According to HSE12, SrBaCu2As2 (P-3m1) (remark: without LO-TO splitting) has a highest zone-center phonon frequency of 184 cm⁻¹.
According to DFT-PBEsol, the potassium mercury oxide K<sub>6</sub>Hg<sub>3</sub>O (C2/m, No. 12) (at 1 GPa) (remark: without LO-TO splitting) has a highest zone-center phonon frequency of 294 cm⁻¹.
At the DFT-PBEsol level, intermetallic HfTaNbAu (F-43m, No. 216) (remark: without LO-TO splitting) shows a highest zone-center phonon frequency of 202 cm⁻¹.
According to DFT-r2SCAN, intermetallic Pt<sub>2</sub>Cu<sub>2</sub>InSn (I4mm, No. 107) (remark: without LO-TO splitting) has a highest zone-center phonon frequency of 201 cm⁻¹.
At the DFT-r2SCAN level, PdNi2Ge4 (R-3m) (+4.5% biaxial strain in the (0001) plane, other dimensions held) (remark: without LO-TO splitting) shows a highest zone-center phonon frequency of 240 cm⁻¹.
According to MACE-MPA-0 (machine-learned potential), intermetallic YAl<sub>2</sub> (P6/mmm, No. 191) (+2% biaxial strain in the (0001) plane, other dimensions held) (remark: without LO-TO splitting) has a highest zone-center phonon frequency of 304 cm⁻¹.
At the MACE-MPA-0 (machine-learned potential) level, intermetallic BaAl<sub>2</sub>PtAu (I4mm, No. 107) (remark: without LO-TO splitting) shows a highest zone-center phonon frequency of 282 cm⁻¹.
According to PET-OMat-S+D3(BJ) (machine-learned potential), BClBrI (P2<sub>1</sub>/m, No. 11) (at 3 GPa) (remark: without LO-TO splitting) has a highest zone-center phonon frequency of 881 cm⁻¹.
According to DFT-r2SCAN, Ni4Ag4Ge (I4/mmm) (remark: without LO-TO splitting) has a highest zone-center phonon frequency of 222 cm⁻¹.
At the DFT-PBEsol level, L12 TaRh<sub>3</sub> (Pm-3m, No. 221) (-1.2% uniaxial strain along [001]) (remark: without LO-TO splitting) shows a highest zone-center phonon frequency of 234 cm⁻¹.
At the DFT-r2SCAN level, intermetallic MnNi<sub>5</sub> (P-6m2, No. 187) (remark: without LO-TO splitting) shows a highest zone-center phonon frequency of 296 cm⁻¹.
At the PET-OMat-S (machine-learned potential) level, the calcium cadmium zinc selenide CaCdZn<sub>2</sub>Se<sub>4</sub> (Pmm2, No. 25) (remark: without LO-TO splitting) shows a highest zone-center phonon frequency of 259 cm⁻¹.